Calculated properties

Formula; System; Theory; Remark; no. of unpaired electrons for defect charge +4; no. of unpaired electrons for defect charge +2; no. of unpaired electrons for defect charge +1; Mn local moment for q = +4 (PAW sphere) [μ_B]; Mn local moment for q = +2 (PAW sphere) [μ_B]; Mn local moment for q = +1 (PAW sphere) [μ_B]
alpha-Ga2O3; manganese interstitial defect (Mn_i); r2SCAN; a lower state may be missing; 3; 5; 4; 2.77; 4.38; 3.85